Calculated properties

At the LAK on r2SCAN geometries level, an O atom (bonded to 2 Ga and 1 Zn; 2.20 Å from the defect) at an O vacancy (charge +2; the missing O was bonded to 1 In, 1 Ga and 2 Zn; nearest metals Ga at 1.9 Å, Zn at 2.3 Å, Zn at 2.3 Å, In at 2.8 Å and Zn at 3.4 Å) in a-InGaZnO (In:Ga:Zn = 1:3:2) (remark: such values missed their lab check; a learned potential made the glass) shows a quadrupole coupling C_Q of ¹⁷O of 4.96 MHz.
At the DFT-r2SCAN level, an O atom (of a hydroxyl; neighbours Zn at 1.93 Å (which has 4 O), Zn at 1.94 Å (4 O); H at 0.983 Å; 0.98 Å from the defect) at interstitial H (charge +1; as a hydroxyl; nearest metals Zn at 2.4 Å, Ga at 2.5 Å, Zn at 2.5 Å, In at 2.9 Å and In at 3.1 Å) in a-InGaZnO (In:Ga:Zn = 3:2:1) (remark: such values missed their lab check; a learned potential made the glass) shows a quadrupole coupling C_Q of ¹⁷O of 6.69 MHz and a field-gradient asymmetry η of 0.47.
At the HSE06 on r2SCAN geometries level, an O atom (bonded to 2 In, 1 Ga and 1 Zn; 2.76 Å from the defect) at an O vacancy with one H 6.0 Å away (charge -1; as H on metal; the missing O was bonded to 1 In and 2 Ga; the metals nearest to the vacant site are In at 2.0 Å, Zn at 2.3 Å, Ga at 2.5 Å, Ga at 3.0 Å and In at 3.1 Å) in a-InGaZnO (In:Ga:Zn = 2:3:1) (remark: such values missed their lab check; a learned potential made the glass; it may ionize in a larger cell; metals trap two of the electrons, and in HSE06 such forms are almost never as stable as charge +1) shows a quadrupole coupling C_Q of ¹⁷O of 3.23 MHz.
According to LAK on r2SCAN geometries, an O atom (bonded to 3 Ga; 3.69 Å from the defect) at interstitial H (charge -1; as a hydroxyl; nearest metals Ga at 2.5 Å, Ga at 2.5 Å, Ga at 2.6 Å, Ga at 2.6 Å and Ga at 3.0 Å) in amorphous In-Ga oxide (In:Ga = 1:5) (remark: such values missed their lab check; a learned potential made the glass; metals trap two of the electrons, and in HSE06 such forms are almost never as stable as charge +1) has a quadrupole coupling C_Q of ¹⁷O of 5.66 MHz.
According to DFT-r2SCAN, an O atom (bonded to 3 Ga; 3.38 Å from the defect) at an O vacancy holding two H (charge +2; as one H on metal and a hydroxyl; the missing O was bonded to 3 Ga; nearest metals Ga at 1.9 Å, Ga at 2.0 Å, Ga at 2.1 Å, Zn at 3.0 Å and Ga at 3.1 Å) in amorphous Ga-Zn oxide (Ga:Zn = 5:1) (remark: such values missed their lab check; a learned potential made the glass) has a quadrupole coupling C_Q of ¹⁷O of 5.66 MHz and a field-gradient asymmetry η of 0.66.
According to HSE06 on r2SCAN geometries, an O atom (bonded to 2 In and 1 Ga; 3.48 Å from the defect) at an O vacancy with one H 2.6 Å away (charge -1; as H on metal; the missing O was bonded to 2 In and 1 Ga; the metals nearest to the vacant site are Ga at 1.6 Å, In at 1.9 Å, In at 2.0 Å, Ga at 3.6 Å and In at 3.7 Å) in amorphous In-Ga oxide (In:Ga = 1:1) (remark: such values missed their lab check; a learned potential made the glass; metals trap two of the electrons, and in HSE06 such forms are almost never as stable as charge +1) has a quadrupole coupling C_Q of ¹⁷O of 6.80 MHz.
At the LAK on r2SCAN geometries level, an O atom (bonded to 2 In and 1 Ga; 3.01 Å from the defect) at interstitial H (charge +1; as a hydroxyl; nearest metals Ga at 2.4 Å, Ga at 2.6 Å, In at 2.6 Å, Zn at 2.8 Å and In at 3.3 Å) in amorphous In-Ga-Zn oxide (In:Ga:Zn = 1:4:1) (remark: such values missed their lab check; a learned potential made the glass; includes a lasting rearrangement of the glass) shows a quadrupole coupling C_Q of ¹⁷O of 5.44 MHz.
At the DFT-r2SCAN level, an O atom (bonded to 2 In, 1 Ga and 1 Zn; 2.64 Å from the defect) at an O vacancy (charge +2; the missing O was bonded to 2 In and 1 Ga; nearest metals Ga at 2.4 Å, In at 2.4 Å, In at 2.4 Å, Zn at 3.0 Å and In at 3.6 Å) in a-InGaZnO (In:Ga:Zn = 1:2:1) (remark: such values missed their lab check; a learned potential made the glass) shows a quadrupole coupling C_Q of ¹⁷O of -4.12 MHz and a field-gradient asymmetry η of 0.44.
According to LAK on r2SCAN geometries, an O atom (bonded to 2 In, 1 Ga and 1 Zn; 2.45 Å from the defect) at an O vacancy with one H 2.2 Å away (charge -1; as H on metal; the missing O was bonded to 2 In and 1 Ga; the metals nearest to the vacant site are In at 1.4 Å, In at 1.9 Å, Ga at 2.9 Å, Zn at 3.0 Å and Ga at 3.1 Å) in low-density amorphous structure of InGaZnO4 at 5.53 grams per cubic centimetre (remark: such values missed their lab check; a learned potential made the glass; it may ionize in a larger cell; metals trap two of the electrons, and in HSE06 such forms are almost never as stable as charge +1) has a quadrupole coupling C_Q of ¹⁷O of 2.83 MHz.
At the DFT-r2SCAN level, an O atom (bonded to 3 In and 1 Ga at 2.09 to 2.40 Å) in a-InGaO (In:Ga = 1:2) (quenched, defect-free, sample ID 7) (remark: such values missed their lab check; a learned potential made the glass) shows a quadrupole coupling C_Q of ¹⁷O of 3.70 MHz and a field-gradient asymmetry η of 0.07.
At the DFT-r2SCAN level, an O atom (neighbours Ga at 1.80 Å (which has 4 O), Zn at 1.93 Å (4 O), Zn at 1.93 Å (4 O); 3.3 Å from the defect) at an O vacancy holding one H (charge -1; as H on metal; the missing O was bonded to 2 Ga and 1 Zn; nearest metals Ga at 1.9 Å, Zn at 2.1 Å, Ga at 2.6 Å, Zn at 3.0 Å and Zn at 3.1 Å) in amorphous Ga-Zn oxide (Ga:Zn = 1:1) (remark: such values missed their lab check; a learned potential made the glass; metals trap two of the electrons) shows a quadrupole coupling C_Q of ¹⁷O of -5.15 MHz and a field-gradient asymmetry η of 0.67.
At the LAK on r2SCAN geometries level, an O atom (bonded to 3 In and 1 Zn; 3.24 Å from the defect) at an O vacancy (charge +2; the missing O was bonded to 3 In; nearest metals In at 1.9 Å, In at 2.2 Å, In at 2.5 Å, In at 3.0 Å and In at 3.2 Å) in a-InZnO (In:Zn = 2:1) (remark: such values missed their lab check; a learned potential made the glass) shows a quadrupole coupling C_Q of ¹⁷O of -2.07 MHz.
According to LAK on r2SCAN geometries, an O atom (bonded to 4 In; 3.85 Å from the defect) at interstitial H (charge +1; as a hydroxyl; nearest metals In at 2.5 Å, In at 2.6 Å, In at 2.7 Å, In at 2.8 Å and In at 3.0 Å) in amorphous In2O3 (remark: such values missed their lab check; a learned potential made the glass; the sign means little, as η is near 1) has a quadrupole coupling C_Q of ¹⁷O of -1.51 MHz.
According to HSE06 on r2SCAN geometries, an O atom (bonded to 2 In and 2 Zn at 2.01 to 2.18 Å) in amorphous In-Ga-Zn oxide (In:Ga:Zn = 1:1:2) (defect-free, quenched sample 8) (remark: such values missed their lab check; a learned potential made the glass) has a quadrupole coupling C_Q of ¹⁷O of -4.41 MHz.
According to LAK on r2SCAN geometries, an O atom (bonded to 3 In and 1 Ga; 2.95 Å from the defect) at an O vacancy (charge 0; the missing O was bonded to 4 In; nearest metals In at 1.7 Å, In at 2.3 Å, In at 2.6 Å, In at 2.7 Å and Ga at 2.9 Å) in a-InGaO (In:Ga = 3:1) (remark: such values missed their lab check; a learned potential made the glass; it may ionize in a larger cell) has a quadrupole coupling C_Q of ¹⁷O of -3.07 MHz.
According to HSE06 on r2SCAN geometries, an O atom (bonded to 1 Ga and 3 Zn; 3.74 Å from the defect) at interstitial H (charge -1; as a hydroxyl; nearest metals Zn at 2.2 Å, Zn at 2.4 Å, Zn at 2.5 Å, Zn at 2.6 Å and Zn at 2.7 Å) in a-GaZnO (Ga:Zn = 1:2) (remark: such values missed their lab check; a learned potential made the glass; metals trap two of the electrons, and in HSE06 such forms are almost never as stable as charge +1; includes a lasting rearrangement of the glass) has a quadrupole coupling C_Q of ¹⁷O of 2.79 MHz.